DFT results

According to r2SCAN meta-GGA, the zirconium zinc carbide Zr3ZnC2 in P63/mmc has a ⟨ε2^inter⟩ (800–2500 nm) of 34.
According to r2SCAN meta-GGA, the Sr-Au-Ga compound SrAu6Ga2 in C2/m has a ⟨ε2^inter⟩ (800–2500 nm) of 44.
According to r2SCAN meta-GGA, the zirconium nickel telluride Zr6NiTe2 in P-62m has a ⟨ε2^inter⟩ (800–2500 nm) of 38.
According to r2SCAN meta-GGA, Ba2Ga3Si2 in C2/m has a ⟨ε2^inter⟩ (800–2500 nm) of 18.
According to r2SCAN+rVV10, the lanthanum zirconium antimonide La3ZrSb5 in P63/mcm has a ⟨ε2^inter⟩ (800–2500 nm) of 18.
According to r2SCAN meta-GGA, the Sc-Hf-Zn compound Sc2HfZn3 in P4/mmm has a ⟨ε2^inter⟩ (800–2500 nm) of 20.
At the r2SCAN meta-GGA level, the Co-Rh compound Co3Rh in Pmm2 shows a ⟨ε2^inter⟩ (800–2500 nm) of 48.
According to r2SCAN meta-GGA, Ti2Ta2VB6 in Cmmm has a ⟨ε2^inter⟩ (800–2500 nm) of 39.
At the r2SCAN meta-GGA level, V3Co5 in Cmmm shows a ⟨ε2^inter⟩ (800–2500 nm) of 41.
At the r2SCAN meta-GGA level, the Zr-Zn-Ga compound ZrZn2Ga in P4/mmm shows a ⟨ε2^inter⟩ (800–2500 nm) of 19.
According to r2SCAN meta-GGA, the Sc-Hf-Ni compound ScHf3Ni2 in Pmc21 has a ⟨ε2^inter⟩ (800–2500 nm) of 33.
According to r2SCAN meta-GGA, the yttrium iridium silicide YIr2Si in I41/amd has a ⟨ε2^inter⟩ (800–2500 nm) of 30.
According to r2SCAN+rVV10, BiSb2SeY4 in P2/m has a ⟨ε2^inter⟩ (800–2500 nm) of 3.1.
According to r2SCAN meta-GGA, the Rh-V-Al compound Rh2VAl in I4/mmm has a ⟨ε2^inter⟩ (800–2500 nm) of 28.
At the r2SCAN meta-GGA level, MgZr4Co5 in P4/mmm shows a ⟨ε2^inter⟩ (800–2500 nm) of 28.
At the r2SCAN meta-GGA level, C3PTi4 in P63/mmc shows a ⟨ε2^inter⟩ (800–2500 nm) of 29.
At the r2SCAN+rVV10 level, the barium strontium tin antimonide BaSrSn2Sb in Imm2 shows a ⟨ε2^inter⟩ (800–2500 nm) of 9.9.
At the r2SCAN+rVV10 level, AgInSbSe4 in Imma shows a ⟨ε2^inter⟩ (800–2500 nm) of 1.9.
According to r2SCAN meta-GGA, Ti2ZnSn in I4/mmm has a ⟨ε2^inter⟩ (800–2500 nm) of 24.
According to r2SCAN meta-GGA, the zirconium tin germanide Zr5Sn3Ge in P63/mcm has a ⟨ε2^inter⟩ (800–2500 nm) of 24.
According to r2SCAN meta-GGA, the Pd-Au-Sn compound Pd4Au4Sn in I4/mmm has a ⟨ε2^inter⟩ (800–2500 nm) of 39.
At the r2SCAN meta-GGA level, the scandium copper silicide Sc3Cu4Si2 in P-62m shows a ⟨ε2^inter⟩ (800–2500 nm) of 20.
According to r2SCAN meta-GGA, Pd2Cu2Au3 in C2/m has a ⟨ε2^inter⟩ (800–2500 nm) of 28.
According to r2SCAN meta-GGA, the rhodium ruthenium telluride RhRuTe4 in P21/c has a ⟨ε2^inter⟩ (800–2500 nm) of 8.7.